When HgCd$_{2}$S$_{2}$Se (space group No. 44) is calculated with GGA-PBEsol, the Debye temperature from elastic wave velocities is 185.0 K.
When Ga$_{7}$As$_{5}$Sb$_{2}$ (space group No. 119) is calculated with r²SCAN, the ρ is 5.373 g/cm3, the avg. NN distance r$_{NN}$ is 2.496 angstrom, the lattice parameter a is 4.108 angstrom, the c-axis length is 40.53 angstrom and the mean bond length between the Ga site and its 4 nearest neighbours is 2.514 angstrom.